chalcopyrite In₀.₅Al₀.₅As was studied in an optimally tuned hybrid (PBE-based), where its tuned fraction of short-range exact exchange equals 27.4 % and its spread of the Wannier function used for tuning equals 3.58 Å².

Within an optimally tuned hybrid (PBE-based), Zn2OSe (space group I-42d) is found to have a tuned fraction of short-range exact exchange of 34.3 % and a spread of the Wannier function used for tuning of 2.26 Å².

cubic HgSc₂S₄ (mercury scandium sulfide) (space group Fd3̄m) was studied in an optimally tuned hybrid (PBE-based), where its tuned fraction of short-range exact exchange equals 28.5 % and its spread of the Wannier function used for tuning equals 6.53 Å².

tetragonal RbGaO₂ (rubidium gallium oxide) (space group I4̄2d) was studied in an optimally tuned hybrid (PBE-based), where its tuned fraction of short-range exact exchange equals 27.6 % and its spread of the Wannier function used for tuning equals 2.94 Å².

orthorhombic SeO₂ (space group Pmc2₁) was studied in an optimally tuned hybrid (PBE-based), where its tuned fraction of short-range exact exchange equals 25.8 % and its spread of the Wannier function used for tuning equals 1.07 Å².

Within an optimally tuned hybrid (PBE-based), orthorhombic RbCuHfSeS₂ (space group Cmcm) is found to have a tuned fraction of short-range exact exchange of 31.4 % and a spread of the Wannier function used for tuning of 2.68 Å².

Within an optimally tuned hybrid (PBE-based), Lu2Be2SiO7 (space group P-421m) is found to have a tuned fraction of short-range exact exchange of 30.7 % and a spread of the Wannier function used for tuning of 1.06 Å².

MgCd3S4 (space group Pmn21) was studied in an optimally tuned hybrid (PBE-based), where its tuned fraction of short-range exact exchange equals 31.7 % and its spread of the Wannier function used for tuning equals 2.61 Å².

chalcopyrite CuAlS₂ was studied in an optimally tuned hybrid (PBE-based), where its tuned fraction of short-range exact exchange equals 25.9 % and its spread of the Wannier function used for tuning equals 3.14 Å².

Within an optimally tuned hybrid (PBE-based), tungstenite (WS₂) (space group P6₃/mmc) is found to have a tuned fraction of short-range exact exchange of 8.0 % and a spread of the Wannier function used for tuning of 4.07 Å².

Within an optimally tuned hybrid (PBE-based), monoclinic AcWO₄Cl (space group C2/m) is found to have a tuned fraction of short-range exact exchange of 49.4 % and a spread of the Wannier function used for tuning of 1.42 Å².

Within an optimally tuned hybrid (PBE-based), Al16AsP15 (space group P2/m) is found to have a tuned fraction of short-range exact exchange of 32.5 % and a spread of the Wannier function used for tuning of 2.78 Å².

In8SeS5Cl6 (space group P31m) was studied in an optimally tuned hybrid (PBE-based), where its tuned fraction of short-range exact exchange equals 31.0 % and its spread of the Wannier function used for tuning equals 2.91 Å².

Within an optimally tuned hybrid (PBE-based), monoclinic LiSr₃AlSb₂Se₂ (space group P2₁/c) is found to have a tuned fraction of short-range exact exchange of 31.0 % and a spread of the Wannier function used for tuning of 3.85 Å².

monoclinic Mg₂As₂O₇ (space group P2₁/c) was studied in an optimally tuned hybrid (PBE-based), where its tuned fraction of short-range exact exchange equals 32.2 % and its spread of the Wannier function used for tuning equals 0.84 Å².

Within an optimally tuned hybrid (PBE-based), orthorhombic Cd₂SiO₄ (space group Fddd) is found to have a tuned fraction of short-range exact exchange of 29.2 % and a spread of the Wannier function used for tuning of 0.91 Å².

Within an optimally tuned hybrid (PBE-based), needle-like SrHfSe3 (space group Pnma) is found to have a tuned fraction of short-range exact exchange of 31.1 % and a spread of the Wannier function used for tuning of 2.81 Å².

Within an optimally tuned hybrid (PBE-based), wurtzite ZnSe is found to have a tuned fraction of short-range exact exchange of 33.2 % and a spread of the Wannier function used for tuning of 3.17 Å².

Within an optimally tuned hybrid (PBE-based), tetragonal ZnAl₆As₄Se₄ (space group I4̄2m) is found to have a tuned fraction of short-range exact exchange of 37.3 % and a spread of the Wannier function used for tuning of 2.39 Å².

cubic ordered Sr₀.₂₅Ca₀.₇₅Se (space group Pm3̄m) was studied in an optimally tuned hybrid (PBE-based), where its tuned fraction of short-range exact exchange equals 39.6 % and its spread of the Wannier function used for tuning equals 2.41 Å².

tetragonal ordered Mg₀.₅Cd₀.₅Te (space group I4̄2d) was studied in an optimally tuned hybrid (PBE-based), where its tuned fraction of short-range exact exchange equals 40.5 % and its spread of the Wannier function used for tuning equals 3.01 Å².

monoclinic Li₂ZnGeS₄ (space group Pc) was studied in an optimally tuned hybrid (PBE-based), where its tuned fraction of short-range exact exchange equals 33.6 % and its spread of the Wannier function used for tuning equals 2.06 Å².

Within an optimally tuned hybrid (PBE-based), orthorhombic Na₂ZnH₂Te (space group Pnma) is found to have a tuned fraction of short-range exact exchange of 42.4 % and a spread of the Wannier function used for tuning of 3.00 Å².

Within an optimally tuned hybrid (PBE-based), rhombohedral CdTi₄(AsO₄)₆ (space group R3̄) is found to have a tuned fraction of short-range exact exchange of 26.7 % and a spread of the Wannier function used for tuning of 2.01 Å².